Calculated properties

crystal & symmetry & system & theory & remark & result \\
\hline
NaH2N & P-421m & -1% biaxial strain in the (001) plane & DFT-LDA & - & lowest optical-branch frequency at the BZ center (negative for an imaginary mode) 160.4 cm-1 \\
YCr$_{2}$Ga$_{2}$C & P4/mmm & - & rSCAN & - & total magnetic moment per atom 0.6 μB/atom \\
Si$_{3}$C & P31m & - & r2SCAN meta-GGA & - & mass per unit volume 2.712 g/cc; avg. NN distance r$_{NN}$ 1.918 Å; lattice constant a 5.957 Å; unit cell dimension c 5.755 Å; average bond length from Si to its 4 closest atoms 2.203 Å; average bond length from C to its 4 closest atoms 1.932 Å \\
ZnNiSb & F-43m & - & vdW-DF3-opt2 & - & V/N 17 A^3/atom \\
Au2HPS4 & P1 & +3% biaxial strain in the (001) plane & HSE06 hybrid DFT & - & computed minimum direct band gap 3.284 eV \\
PdO$_{2}$ & P-3m1 & - & rVV10 & doubtful: it relaxed to a cell whose proportions differ from the given one's by over 8% & C33 54.16 GPa; C44 20.10 GPa; polycrystalline Poisson's ratio ν (Hill average) 0.251 \\
LaPd$_{2}$Ga & R-3m & - & DFT (PBEsol) & - & V/N 20 A^3/atom \\
PtIn$_{6}$ & P4/mmm & - & BEEF-vdW & doubtful & D(E) averaged from about 0.2 eV below to about 0.2 eV above E$_{F}$ 0.542 states/eV per atom \\
Lu$_{4}$Se$_{3}$O$_{4}$ & Amm2 & - & MACE-MPA-0 (machine-learned potential) & without LO-TO splitting & highest Γ-point phonon frequency 437 cm-1 \\
Mg$_{3}$CdCu$_{2}$ & P4/mmm & - & optB88-vdW & - & V/N 17 A^3/atom \\
InAl$_{3}$As$_{4}$ & I-42m & on the lattice of InAl3P4 & WC & - & computed energy band gap 1.2 eV \\
LaMn$_{2}$Ga$_{2}$ & I4/mmm & - & r2SCAN meta-GGA & not the ground state & formation energy per atom -0.4 eV per atom \\
Al$_{4}$SnSiTe$_{2}$ & I-4 & - & DFT-LDA & - & computed minimum direct band gap 0.904 eV \\
KNa2POS3 & Cm & at 1 GPa & r2SCAN meta-GGA & - & static dielectric constant κ 7 \\
Mg$_{4}$ZnSe$_{5}$ & R3m & - & HSE06 hybrid DFT & - & computed energy band gap 3.0 eV \\
TiRuCu2 & P4/mmm & - & DFT-LDA & - & D(E) averaged from about 0.2 eV below to about 0.2 eV above E$_{F}$ 0.251 states/eV per atom; Fermi-surface average of v$_{F}$ 3.176 10⁵ m/s \\
SrHfV$_{2}$O$_{8}$ & C2/m & +1.5% uniaxial strain along [001] & vdW-DF2 & - & V/N 16 A^3/atom \\
Os$_{3}$As$_{2}$ & P-3m1 & - & optB88-vdW & - & computed energy band gap 0.0 eV \\
Nb$_{2}$Si$_{3}$C$_{5}$ & R3m & - & DFT (PBEsol) & - & lowest optical-branch frequency at the BZ center (negative for an imaginary mode) -35.64 cm-1 \\
CrB-type YGe & Cmcm & +1.6% biaxial strain in the (001) plane & r2SCAN meta-GGA & - & V/N 23 A^3/atom \\
MoCo$_{2}$ & Cmcm & at 20 GPa & MACE-MPA-0 (machine-learned potential) & - & V/N 11 A^3/atom \\
ZnAl$_{4}$Sb$_{4}$S & R3m & - & DFT (PBEsol) & without LO-TO splitting & highest Γ-point phonon frequency 429 cm-1 \\
GaPTe$_{2}$Se$_{2}$ & P1 & - & PET-OMAD-S (machine-learned potential) & doubtful: it relaxed to a cell whose proportions differ from the given one's by over 8%; without LO-TO splitting & highest Γ-point phonon frequency 372 cm-1 \\
alpha-PbBiVO$_{5}$ & - & at 2.5 GPa & DFT (PBEsol) & - & volumetric strain -6.288 % \\
Pd$_{6}$Te$_{3}$Se & R3 & - & rev-vdW-DF2 & - & V/N 21 A^3/atom \\
VPt$_{3}$Zn$_{2}$ & P4/mmm & - & HSE06 hybrid DFT & - & V/N 14 A^3/atom \\
Fe3PdB2 & Fmm2 & - & r2SCAN meta-GGA & - & computed energy band gap 0.0 eV \\
CrCdGaF$_{6}$ & P312 & - & DFT (PBEsol) & - & Voigt–Reuss–Hill shear modulus 10.13 GPa; Young's modulus (Voigt–Reuss–Hill average) 27.76 GPa; C11 77.75 GPa; C12 56.89 GPa; C13 24.55 GPa; C33 27.54 GPa \\
YZr$_{3}$Al$_{8}$ & P3m1 & - & HSE06 hybrid DFT & - & V/N 18 A^3/atom \\
Mg$_{3}$HgTe$_{4}$ & P-43m & - & r2SCAN meta-GGA & - & computed minimum direct band gap 1.543 eV \\
Ba$_{2}$RuCdO$_{6}$ & C2/m & - & PBEsol+SOC & - & computed energy band gap 0.0 eV \\
Li$_{2}$InAlSe$_{3}$S & Cm & - & HSE06 hybrid DFT & - & average bond length from Se to its 4 closest atoms 2.515 Å; average bond length from S to its 4 closest atoms 2.405 Å \\